- LaZnAsSe (R-3m): r2SCAN+rVV10 distance to the next valence band 0.00 eV
- Cs2HgTe (Fm-3m): r2SCAN+rVV10 distance to the next valence band 0.05 eV
- monoclinic C$_{10}$H$_{20}$F$_2$N$_2$O$_2$Si$_2$ (P2$_1$/c): r2SCAN+rVV10 distance to the next valence band 0.00 eV
- RbAgScCl5 (C2/c): r2SCAN+rVV10 distance to the next valence band 0.11 eV